First-principles data

Formula & Space group & System & Functional & Remark & Cell length a [angstrom] & experiment \\
\hline
rock salt Zn0.67Mg0.33O with uncompensated vacancies on 6.25% of the O sites & - & unstressed, disorder represented by a single Zn$_{32}$Mg$_{16}$O$_{45}$ quasirandom cell & LDA & not checked against measurements & 4.185 & - \\
B2 YCd & Pm-3m & - & r²SCAN & - & 3.737 & a = 3.719 Å (CsCl type, 298 K) \\